DFT results

We ran r²SCAN on Na3Ba3Sb2Bi (space group P-62m) and found that its lowest zone-centre optic mode frequency (negative when imaginary) is 59.41 cm^-1.

When ordered Zr₀.₂₅Ti₁.₇₅N (space group Amm2) (uniaxially strained by +0.8% along [100]) is calculated with PET-OMat-S (machine-learned potential), the energy difference ΔE with respect to the unstrained lattice is 0.841 meV/atom and the uniaxial stress (tension positive) is 2.599 GPa.

We ran N12-SX on Zr₂GeP₃ (space group P-4m2) and found that its calculated energy gap is 0.00 eV.

When AuGdMg₂ (space group I4/mmm) is calculated with PBEsol+U, the density of states N(E) averaged over approximately EF ± 0.4 eV is 0.367 states/eV per atom and the maximum local spin moment is 7.290 Bohr magnetons.

When rutile germanium dioxide is calculated with GW (G0W0 from PBE), the calculated Eg (direct) is 3.630 eV. As measured, it has an optical gap of 5.35 eV (rutile, direct-allowed transition).

We ran TM on MoSn2S4Se2 (space group C2/m) (remark: doubtful: it includes the strain energy of another functional's geometry) and found that its ΔEf is -0.47 eV/atom.

We ran HSE06 on CdZrF₆ (cadmium hexafluorozirconate) (space group P-31c) (-1.5% biaxial strain parallel to (0001)) and found that its calculated Eg (direct) is 8.126 eV.

We ran BEEF-vdW on RhRb₅TeO₂ (space group P4/mmm) (remark: doubtful) and found that its me* is 5.05 m_0.

When Ti2ZnGa (space group P4/mmm) is calculated with LDA, the density of states N(E) averaged over approximately EF ± 0.2 eV is 0.936 states/eV per atom and the average band velocity magnitude at EF is 2.511 10⁵ m/s.

When Al2SeS (space group P21/m) (on the lattice of Ga2SeS) is calculated with r2SCAN+D3(BJ), the mh* (harmonic average over directions) is 0.563 m_0, the Voigt–Reuss–Hill shear modulus is 21.87 GPa and the isotropic Young's modulus in the Voigt–Reuss–Hill (VRH) scheme is 54.85 GPa.

When ZnPb₅Se₆ (space group C2/m) is calculated with GW (G0W0 from HSE06), the calculated Eg (direct) is 1.107 eV.

When AuSrO₂ (space group C2/m) (uniaxially strained by -1.5% along [010]) is calculated with GW (G0W0 from LDA), the calculated Eg (direct) is 3.228 eV.

When N (nitrogen) (space group P-1) is calculated with GAM, the me* is 1.36 m_0.

We ran GGA-PBEsol on Al₁₀Cu₂Rh₃Pt (space group Amm2) and found that its cell volume per atom is 14.0 A^3/atom.

When L12 Pt₃V is calculated with SevenNet-0 (machine-learned potential), the Voigt–Reuss–Hill shear modulus is 60.54 GPa, the isotropic Young's modulus in the Voigt–Reuss–Hill (VRH) scheme is 168.4 GPa, the single-crystal elastic constant C11 is 311.7 GPa, the single-crystal elastic constant C12 is 228.8 GPa, the single-crystal elastic constant C44 is 78.01 GPa and the Hill-averaged Poisson ratio is 0.391.

We ran GGA-PBEsol on NiTa₅ (space group Cmmm) and found that its ΔEf is -0.01 eV/atom.